First-principles data

A H interstitial defect complexed with substitutional Sr on the Hf site in hafnium oxide (HfO2) (space group Pca21, no. 29) (charge 0, spin 1/2, about C1 symmetry, nucleus: Sr with 7 O at 2.32 to 2.49 Å and 1 H at 2.41 Å, part of the defect, 2.32 Å from the atom with the most spin) was studied in DFT-HSE06 (remark: this charge is never the stable one; the electron may be partly the host's own; the isotropic part lacks core polarization), where its ⁸⁷Sr Fermi contact constant a equals -20.5 MHz and its b(⁸⁷Sr) (hyperfine convention A∥ = a + 2b) equals -7.15 MHz.